Simulation summary

When Co(CH₂CHCH₂)(CO)₃(a) → Co(CH₂CHCH₂)(CO)₂(a) + CO(a) on Si-terminated CoSi₂(111) with 2.7 adsorbed N(CH₃)₂ per nm² (supercell area of 1.49 nm²) is calculated with optB88-vdW//rev-vdW-DF2 (remark: the same calculation in rev-vdW-DF2 missed its lab check on clean surfaces' barriers; the path may rise further; any barrier to entering the layer is left out; only an estimate, as no saddle converged), the energy of the transition state relative to the gas-phase reactant is -0.55 eV.